DFT results

a Si dangling bond (backed by two C and one N) with an added S near the nitrided SiO2/4H-SiC(11-20) interface (Δz = 0.7 Å into 4H-SiC from interface 2) was studied in DFT (r2SCAN) (remark: one site in one model; a lower structure may be missing; the same calculation in HSE06 missed its lab check), where its thermodynamic transition level ε(0/-1) relative to the 4H-SiC valence band maximum equals 1.04 eV.